Calculated properties

Compound; Space group; System; Method; Remark; Result; measured
cubic IrSbTe; P213, no. 198; (001) surface, 6.4 Å thick film; N12-SX; doubtful: it includes the strain energy of another functional's geometry; surface energy per unit area 1.14 J/m^2; -
MoCu2Cl6; -; neutral Cu monovacancy in a sheet, 36 atoms/cell; r2SCAN; -; "total magnetic moment per cell 7 μ_B; maximum site-projected spin moment 1.918 μ_B"; -
trigonal Al2InPSb2; P3m1, no. 156; neutral Al-on-Sb antisite (next to 1 Al and 3 In), relative to the pure elements, supercell of 54 atoms; r2SCAN+SOC; doubtful: it includes the strain energy of another functional's geometry; energy of formation 1.37 eV; -
Al5As2Sb3; R3m; (11-20) surface, 4.2 Å film; PBEsol; -; ionisation energy 5.33 eV; -
trigonal Cu4Ag5; P31m, no. 157; neutral Cu-on-Ag antisite (next to 6 Ag and 6 Cu), 27 atoms/cell; HSE06; doubtful; average DOS within approximately ±0.4 eV of the Fermi level 0.256 states/eV per atom; -
orthorhombic ordered Ge0.5Si0.5O2; Cmmm, no. 65; (010) surface, 12.3 Å thick film; LDA; -; surface energy per unit area 1.36 J/m^2; -
monoclinic CdVTaBr6; Cm, no. 8; -; rev-vdW-DF2; -; net magnetic moment μ 0.05 μB/atom; -
monoclinic Zr3Ba2O8; C2/m, no. 12; neutral O monovacancy (site 1 of 3), 26 atoms/cell; r2SCAN; -; "computed largest Eg near the Fermi energy 3.000 eV; computed HOMO-LUMO gap 0.981 eV"; -
orthorhombic Pd5V; Cmmm, no. 65; (100) surface, 5.8 Å thick film; PBEsol; -; computed band-gap energy 0.00 eV; -
monoclinic Nb2PdS6; C2/m, no. 12; substitutional W impurity at the Nb site, 1/6 substitution; r2SCAN; -; average DOS within approximately ±0.4 eV of the Fermi level 0.171 states/eV per atom; -
orthorhombic CdRbKCl2Br2; Cmcm, no. 63; -; vdW-DF-cx; doubtful: it includes the strain energy of another functional's geometry; ΔE_mix vs. I4/mmm Rb2CdCl2Br2 and I4/mmm K2CdCl2Br2 1.100 meV per atom; -
zinc-blende CdTe; F-43m; Sn substituting for Te, 1 in 16; HSE06+SOC; doubtful: the moment doesn't fit the electron count, so bands are partly filled on this k-mesh; "computed largest Eg near the Fermi energy 0.322 eV; total magnetic moment per cell 1.768 μ_B; maximum site-projected spin moment 0.383 μ_B; largest orbital moment magnitude on any atom 0.198 μ_B"; undoped CdTe (zinc blende, F-43m): band gap 1.5 eV
rhombohedral AlFeLa2O6; R-3, no. 148; neutral Al-on-Fe antisite, 40 atoms/cell; r2SCAN; not the ground state; "total magnetic moment per cell 15 μ_B; maximum site-projected spin moment 4.045 μ_B"; -
LaAg8Te6; R-3; (10-11) surface, 12.6 Å film; MACE-MPA-0 (machine-learned potential); -; surface energy per unit area 0.17 J/m^2; -
rhombohedral TiTa3Mg4N8; R-3m, no. 166; neutral Ti-on-Mg antisite (site 1 of 2), 32 atoms/cell; MS1; -; average DOS within approximately ±0.4 eV of the Fermi level 0.285 states/eV per atom; -
monoclinic InLa2SrN; P2/m, no. 10; substitutional Ge impurity at the In site, 1/6 substitution; r2SCAN; -; average DOS within approximately ±0.4 eV of the Fermi level 0.425 states/eV per atom; -